Q: What does r²SCAN molecular dynamics give for the recoil ejection of MoO from the surface of monolayer of MoS2, then modified (S replaced by 2 O: 8.6 per nm²) (kick along the outward normal to the group MoO as a whole with ligands that it shared with its neighbours, which has 3 Mo-S, 3 Mo-O and 1 O-Mo bonds to the surface and whose Mo lies 3.35 Å below the highest atom, 1.40 nm² cell at 0 K, one trajectory after a recoil of 11.96 eV)?
A: The angle of its flight from the normal (as the MoO2 comes clear) is 24 degrees, the kinetic energy of its lateral motion (as the MoO2 comes clear) is 0.11 eV, the kinetic energy of its rotation and vibration (as the MoO2 comes clear) is 0.46 eV, the kinetic energy of the slab (as the MoO2 comes clear) is 1.87 eV and the largest displacement in the slab (as the MoO2 comes clear) is 1.69 Å.

Q: What does r²SCAN molecular dynamics give for the recoil ejection of Ge from the surface of initially bare Ge(100), with buckled dimers (p(2×2)), then modified (added O: 1.6 per nm²) (kick along the outward normal to the Ge atom, which has 3 Ge-Ge and 2 Ge-O bonds to the surface and lies 0.82 Å below the highest atom, 1.28 nm² cell at 0 K, one trajectory after a recoil of 5.984 eV)?
A: The angle of its flight from the normal (as the GeO comes clear) is 45 degrees, the kinetic energy of its lateral motion (as the GeO comes clear) is 0.31 eV, the kinetic energy of its rotation and vibration (as the GeO comes clear) is 0.05 eV, the kinetic energy of the slab (as the GeO comes clear) is 0.46 eV and the largest displacement in the slab (as the GeO comes clear) is 0.55 Å.

Q: What does r²SCAN molecular dynamics give for the recoil ejection of AlBr2 from the surface of aluminum (111) (clean starting surface, added bromine coverage 10.9 nm⁻²) (1.834 eV of recoil energy imparted along the outward normal to the entire AlBr₂ moiety, attached via 2 Al–Br bonds with its Al lying 2.06 Å beneath the topmost atom, 0.83 nm² simulation cell, 0 K, single run) (remark: may be off, as the trajectory didn't conserve energy well)?
A: The angle of its flight from the normal (as the AlBr3 comes clear) is 33 degrees, the kinetic energy of its lateral motion (as the AlBr3 comes clear) is 0.05 eV, the kinetic energy of its rotation and vibration (as the AlBr3 comes clear) is 0.12 eV, the kinetic energy of the slab (as the AlBr3 comes clear) is 0.39 eV and the largest displacement in the slab (as the AlBr3 comes clear) is 1.85 Å.

Task: estimate the r²SCAN molecular dynamics result for the recoil ejection of InCl from the surface of OH-terminated a-InGaZnO₄, reconstructed, then dosed with HCl at 0.9 nm⁻² (10.08 eV of recoil energy imparted along the outward normal to the entire InCl moiety, attached via 5 In–O bonds with its In lying 1.94 Å beneath the topmost atom, 1.16 nm² simulation cell, 0 K, single run) (remark: may be off, as the trajectory didn't conserve energy well; a learned potential made the glass).
Answer: angle of its flight from the normal (as the InCl(OH)2 comes clear) 26 degrees, kinetic energy of its lateral motion (as the InCl(OH)2 comes clear) 0.17 eV, kinetic energy of its rotation and vibration (as the InCl(OH)2 comes clear) 0.48 eV, kinetic energy of the slab (as the InCl(OH)2 comes clear) 1.45 eV and largest displacement in the slab (as the InCl(OH)2 comes clear) 1.43 Å